Calculated properties

Q: What does r2SCAN+U give for RbCr(SO4)2 in P-3?
A: The elastic constant C15 is -2.0 GPa.

Q: What does r2SCAN+rVV10 give for C6H8Cl2N4S2 in P21/c?
A: The elastic constant C11 is 28.6 GPa, the elastic constant C12 is 14.0 GPa, the elastic constant C13 is 19.2 GPa, the elastic constant C22 is 33.1 GPa, the elastic constant C23 is 11.1 GPa and the elastic constant C33 is 24.2 GPa.

Q: What does r2SCAN+rVV10 give for Rb2(N3)I in P4/mbm?
A: The elastic constant C11 is 37.1 GPa, the elastic constant C12 is 14.5 GPa, the elastic constant C13 is 10.8 GPa, the elastic constant C33 is 31.2 GPa, the elastic constant C44 is 11.3 GPa and the elastic constant C66 is 14.0 GPa.

Q: What does r2SCAN meta-GGA give for MnRh4Ge2 in R-3m?
A: The elastic constant C11 is 316 GPa, the elastic constant C12 is 149 GPa, the elastic constant C13 is 143 GPa, the elastic constant C33 is 292 GPa, the elastic constant C44 is 80.1 GPa and the elastic constant C14 is 8.4 GPa.

Q: What does r2SCAN meta-GGA give for BaMgSn in P4/nmm?
A: The elastic constant C11 is 69.9 GPa, the elastic constant C12 is 11.6 GPa, the elastic constant C13 is 21.3 GPa, the elastic constant C33 is 50.2 GPa, the elastic constant C44 is 19.3 GPa and the elastic constant C66 is 31.9 GPa.

Task: estimate the r2SCAN+rVV10 result for C6H8Be2F6N4 in C2/c.
Answer: elastic constant C44 11.9 GPa, elastic constant C55 10.2 GPa, elastic constant C66 24.4 GPa, elastic constant C15 -3.6 GPa, elastic constant C25 -1.9 GPa and elastic constant C35 3.6 GPa

Task: estimate the r2SCAN meta-GGA result for LaNiRuGe2 in I-4m2.
Answer: elastic constant C11 208 GPa, elastic constant C12 85.0 GPa, elastic constant C13 88.7 GPa, elastic constant C33 139 GPa, elastic constant C44 80.8 GPa and elastic constant C66 88.8 GPa

Task: estimate the r2SCAN+U result for Ni2MnTi3(PO4)6 in R3.
Answer: elastic constant C11 235 GPa, elastic constant C12 110 GPa, elastic constant C13 85.2 GPa, elastic constant C33 187 GPa, elastic constant C44 53.1 GPa and elastic constant C14 -1.5 GPa